Calculated properties

LaZn2As2 [P-3m1], (11-20) surface, 8.5 Å film by HSE06 -> vacuum work function 3.3 eV
IrAg2CuAl4 [P3m1, No. 156], (11-20) facet, 6.3 Å thick layer by LDA (remark: doubtful: the cells may differ in a second way, such as a distortion that only some of them made, so their differences needn't come from the stated change) -> vacuum work function 4.6 eV
Ir4Ni5 [I4/mmm, No. 139], (110) facet, 5.5 Å thick layer by r2SCAN -> vacuum work function 5.2 eV
Y3Cu2Al [P4/mmm, No. 123], (110) facet, 4.9 Å thick layer by LDA -> vacuum work function 3.4 eV
Au2InSn, (11-20) film, about 8 Å thick (on the ordered crystal's own axes) by r2SCAN -> vacuum work function 4.3 eV
Nb3Ru4Cu [I4/mmm, No. 139], (100) facet, 6.6 Å thick layer by r2SCAN+rVV10+SOC -> vacuum work function 4.7 eV
HfIrGe [Pnma, No. 62], (100) facet, 9.7 Å thick layer by PBEsol -> vacuum work function 3.3 eV
CrPd2Au6 [C2/m], (010) surface, 6.0 Å film by r2SCAN (remark: not the ground state) -> vacuum work function 5.0 eV
YHfSb, (100) thin film, ~8 Å thick, indexed on the ordered crystal's axes, outermost Y replaced by Gd by PBEsol -> vacuum work function 3.5 eV
SrZn2In [R3m, No. 160], (11-20) facet, 4.4 Å thick layer by rev-vdW-DF2 -> vacuum work function 3.8 eV
AgCu4Al3 [P3m1, No. 156], (11-20) facet, 5.5 Å thick layer by HISS -> vacuum work function 4.1 eV
Hf5CN4 [C2/m], (110) surface, 12.1 Å film by HSE06 -> vacuum work function 3.4 eV
Hf3ZrS4Te4 [Pm, No. 6], free-standing 2D crystal, 2 layers thick by r2SCAN+D3(BJ) -> vacuum work function 5.0 eV
MgTi5 [P-6m2], (11-20) surface, 5.8 Å film by r2SCAN+rVV10 -> vacuum work function 3.4 eV
CoAuSn4, (10-10) thin film, thickness ≈ 8 Å, indexed as {211} in the underlying cubic cell by r2SCAN -> vacuum work function 4.5 eV
CuAuO2 [P63/mmc], (10-10) surface, 5.2 Å film by r2SCAN+D4 -> vacuum work function 6.0 eV